Simulation summary

Fe2Sb2SeS (P-1) was studied in DFT (r2SCAN), where its ΔE_mix vs. P21/c FeSbSe and P21/c FeSbS equals 9.901 meV atom⁻¹.